Simulation summary

Formula & Case & Method & Remark & Result \\
\hline
bare (0001) face of ruthenium & bis(ethylcyclopentadienyl)ruthenium adsorbed on a full inhibitor layer of methoxytrimethylsilane (bound by SiMe3(OMe) → SiC4H11O* + ½ H2; 2.5 per nm²), 1.57 nm² cell & transition-state theory on optB88-vdW//r²SCAN+rVV10 & not checked against measurements; with estimated vibrations & Arrhenius activation energy of molecular desorption (250 °C) 0.74 eV; log10 of the rate constant of molecular desorption in s⁻¹ (150 °C) 9.4; log10 of the rate constant of molecular desorption in s⁻¹ (250 °C) 11.1; log10 of the rate constant of molecular desorption in s⁻¹ (350 °C) 12.2 \\
methylated amorphous SiO2 (a model of SiOCH), with 2.8 Si-CH3 and 1.4 OH per nm² & chlorotrimethylsilane adsorbed, 1.45 nm² cell & transition-state theory on optB88-vdW//r²SCAN+rVV10 & not checked against measurements; one patch of a glass that a learned potential made; the slab may have a lower form & Arrhenius activation energy of molecular desorption (250 °C) 0.67 eV; log10 of the rate constant of molecular desorption in s⁻¹ (150 °C) 8.2; log10 of the rate constant of molecular desorption in s⁻¹ (250 °C) 9.8; log10 of the rate constant of molecular desorption in s⁻¹ (350 °C) 10.8; log10 of the rate constant of molecular desorption in s⁻¹ (450 °C) 11.5 \\
pristine TiN(100) & WF6 adsorbed on a full inhibitor layer of acetic acid (bound by AcOH → C2H3O2* + ½ H2; 5.6 per nm²), 1.78 nm² cell & transition-state theory on optB88-vdW//r²SCAN+rVV10 & not checked against measurements; its electronic state is in doubt; the adsorbed precursor is ionized, so this holds only at about one per cell; with estimated vibrations & Arrhenius activation energy of molecular desorption (400 °C) 0.88 eV; log10 of the rate constant of molecular desorption in s⁻¹ (250 °C) 7.0; log10 of the rate constant of molecular desorption in s⁻¹ (400 °C) 8.9; log10 of the rate constant of molecular desorption in s⁻¹ (550 °C) 10.1 \\
OH-terminated amorphous HfO2 (6.7 OH nm⁻²) & bis(ethylcyclopentadienyl)ruthenium adsorbed on a full inhibitor layer of butylphosphonic acid (bound by BuPO3H2 + OH* → PC4H10O3* + H2O; 3.3 per nm²), 1.19 nm² cell & transition-state theory on HSE06-D3(BJ)//r²SCAN+rVV10 & not checked against measurements; one patch of a glass that a learned potential made; with estimated vibrations & Arrhenius activation energy of molecular desorption (250 °C) 0.68 eV; log10 of the rate constant of molecular desorption in s⁻¹ (150 °C) 10.2; log10 of the rate constant of molecular desorption in s⁻¹ (250 °C) 11.7; log10 of the rate constant of molecular desorption in s⁻¹ (350 °C) 12.8 \\
OH-terminated amorphous Al2O3 (7.2 OH nm⁻²) & Mo(CO)6 adsorbed on a full inhibitor layer of butyltrihydroxysilane (bound by Si(nBu)(OH)3 + OH* → SiC4H11O3* + H2O; 3.6 per nm²), less one molecule per cell,, 1.11 nm² cell & transition-state theory on ωB97M-V//r²SCAN+rVV10 & not checked against measurements; one patch of a glass that a learned potential made; the reference layer relaxed to a lower form; the slab has a lower form; with estimated vibrations & Arrhenius activation energy of molecular desorption (250 °C) 0.69 eV; log10 of the rate constant of molecular desorption in s⁻¹ (150 °C) 8.1; log10 of the rate constant of molecular desorption in s⁻¹ (250 °C) 9.7; log10 of the rate constant of molecular desorption in s⁻¹ (350 °C) 10.8 \\
amorphous Si3N4 with surface densities of 4.3 NH2 and 4.3 NH per nm² & MoO2Br2 adsorbed on a full inhibitor layer of acetylacetone (enol) (bound by Hacac + NH2* → C5H7O2* + NH3; 3.4 per nm²), 1.16 nm² cell & transition-state theory on HSE06-D3(BJ)//r²SCAN+rVV10 & not checked against measurements; one patch of a glass that a learned potential made; the slab has a lower form; with estimated vibrations & Arrhenius activation energy of molecular desorption (400 °C) 0.99 eV; log10 of the rate constant of molecular desorption in s⁻¹ (250 °C) 7.7; log10 of the rate constant of molecular desorption in s⁻¹ (400 °C) 9.8; log10 of the rate constant of molecular desorption in s⁻¹ (550 °C) 11.2 \\
bare (111) face of copper & methoxytrimethylsilane adsorbed, 0.88 nm² cell & transition-state theory on r²SCAN+rVV10 & - & Arrhenius activation energy of molecular desorption (250 °C) 0.61 eV; log10 of the prefactor of molecular desorption in s⁻¹ (250 °C) 17.2; log10 of the rate constant of molecular desorption in s⁻¹ (150 °C) 9.9; log10 of the rate constant of molecular desorption in s⁻¹ (250 °C) 11.3; log10 of the rate constant of molecular desorption in s⁻¹ (350 °C) 12.2; log10 of the rate constant of molecular desorption in s⁻¹ (450 °C) 12.9 \\
bare (0001) face of cobalt & WCl5 adsorbed, 0.84 nm² cell & transition-state theory on optB88-vdW//r²SCAN+rVV10 & not checked against measurements; its electronic state is in doubt & Arrhenius activation energy of molecular desorption (250 °C) 3.60 eV; log10 of the rate constant of molecular desorption in s⁻¹ (150 °C) -24.8; log10 of the rate constant of molecular desorption in s⁻¹ (250 °C) -16.6; log10 of the rate constant of molecular desorption in s⁻¹ (350 °C) -11.1; log10 of the rate constant of molecular desorption in s⁻¹ (450 °C) -7.1 \\
amorphous Ta2O5 with 4.7 OH per nm² & tricarbonyl(trimethylenemethane)ruthenium adsorbed on a full inhibitor layer of acetylacetone (enol) (bound by Hacac + OH* → C5H7O2* + H2O; 3.1 per nm²), less one molecule per cell,, 1.27 nm² cell & transition-state theory on optB88-vdW//r²SCAN+rVV10 & not checked against measurements; one patch of a glass that a learned potential made; the slab has a lower form; with estimated vibrations & Arrhenius activation energy of molecular desorption (250 °C) 0.96 eV; log10 of the rate constant of molecular desorption in s⁻¹ (150 °C) 6.1; log10 of the rate constant of molecular desorption in s⁻¹ (250 °C) 8.3; log10 of the rate constant of molecular desorption in s⁻¹ (350 °C) 9.8 \\
bare (110) face of molybdenum & bis(ethylbenzene)molybdenum adsorbed on a full inhibitor layer of acetic acid (bound by AcOH → C2H3O* + O* + ½ H2; 3.9 per nm²), less one molecule per cell,, 1.54 nm² cell & transition-state theory on optB88-vdW//r²SCAN+rVV10 & not checked against measurements; the adsorbed precursor is ionized, so this holds only at about one per cell; with estimated vibrations & Arrhenius activation energy of molecular desorption (250 °C) 1.75 eV; log10 of the rate constant of molecular desorption in s⁻¹ (150 °C) -2.4; log10 of the rate constant of molecular desorption in s⁻¹ (250 °C) 1.6; log10 of the rate constant of molecular desorption in s⁻¹ (350 °C) 4.3 \\
amorphous MoO3 with 4.1 OH/nm² (model of the native oxide on Mo) & bis(2,4-dimethylpentadienyl)ruthenium adsorbed, 1.46 nm² cell & transition-state theory on optB88-vdW//r²SCAN+rVV10 & not checked against measurements; a structure isn't fully relaxed; includes a surface proton's move; its electronic state is in doubt; one patch of a glass that a learned potential made; with estimated vibrations & Arrhenius activation energy of molecular desorption (250 °C) 1.76 eV; log10 of the rate constant of molecular desorption in s⁻¹ (150 °C) 0.6; log10 of the rate constant of molecular desorption in s⁻¹ (250 °C) 4.7; log10 of the rate constant of molecular desorption in s⁻¹ (350 °C) 7.4; log10 of the rate constant of molecular desorption in s⁻¹ (450 °C) 9.3 \\
amorphous WO3 with an OH density of 4.1 nm⁻², as a model of native W oxide & MoO2Cl2 adsorbed on a full inhibitor layer of butanethiol (bound by BuSH + OH* → C4H9S* + H2O; 4.1 per nm²), less one molecule per cell,, 1.46 nm² cell & transition-state theory on ωB97M-V//r²SCAN+rVV10 & not checked against measurements; one patch of a glass that a learned potential made; with estimated vibrations & Arrhenius activation energy of molecular desorption (400 °C) 0.84 eV; log10 of the rate constant of molecular desorption in s⁻¹ (250 °C) 9.9; log10 of the rate constant of molecular desorption in s⁻¹ (400 °C) 11.7; log10 of the rate constant of molecular desorption in s⁻¹ (550 °C) 12.8 \\
OH-covered Cu2O(100) (5.6 bridging OH per nm²), a model for native Cu oxide & (1,3-cyclohexadiene)(p-cymene)ruthenium adsorbed, 1.43 nm² cell & transition-state theory on r²SCAN+rVV10 & not checked against measurements; crowded by its periodic images & Arrhenius activation energy of molecular desorption (250 °C) 1.20 eV; log10 of the prefactor of molecular desorption in s⁻¹ (250 °C) 18.2; log10 of the rate constant of molecular desorption in s⁻¹ (150 °C) 3.9; log10 of the rate constant of molecular desorption in s⁻¹ (250 °C) 6.7; log10 of the rate constant of molecular desorption in s⁻¹ (350 °C) 8.5; log10 of the rate constant of molecular desorption in s⁻¹ (450 °C) 9.8 \\
(0001) facet of wurtzite-type ZnO bearing 5.6 bridging hydroxyl (OH) groups per square nanometer & RuO4 adsorbed, 1.08 nm² cell & transition-state theory on rev-vdW-DF2//r²SCAN+rVV10 & not checked against measurements; includes a rearrangement of the surface; the polar slab has an unscreened field & Arrhenius activation energy of molecular desorption (250 °C) 0.83 eV; log10 of the rate constant of molecular desorption in s⁻¹ (150 °C) 7.4; log10 of the rate constant of molecular desorption in s⁻¹ (250 °C) 9.3; log10 of the rate constant of molecular desorption in s⁻¹ (350 °C) 10.6; log10 of the rate constant of molecular desorption in s⁻¹ (450 °C) 11.5 \\
OH/H-terminated Si(100)-(2×1) (one of each per dimer, all OH on the same side of the dimer row) & butanethiol adsorbed, 1.18 nm² cell & transition-state theory on ωB97M-V//r²SCAN+rVV10 & not checked against measurements & Arrhenius activation energy of molecular desorption (250 °C) 0.54 eV; log10 of the rate constant of molecular desorption in s⁻¹ (150 °C) 11.4; log10 of the rate constant of molecular desorption in s⁻¹ (250 °C) 12.6 \\
OH-terminated amorphous TiO2 (4.1 OH nm⁻²) & MoCl5 adsorbed on a full inhibitor layer of acetylacetone (enol) (bound by Hacac + OH* → C5H7O2* + H2O; 2.0 per nm²), 1.46 nm² cell & transition-state theory on rev-vdW-DF2//r²SCAN+rVV10 & not checked against measurements; one patch of a glass that a learned potential made; with estimated vibrations & Arrhenius activation energy of molecular desorption (400 °C) 0.60 eV; log10 of the rate constant of molecular desorption in s⁻¹ (250 °C) 10.7; log10 of the rate constant of molecular desorption in s⁻¹ (400 °C) 12.1; log10 of the rate constant of molecular desorption in s⁻¹ (550 °C) 12.9 \\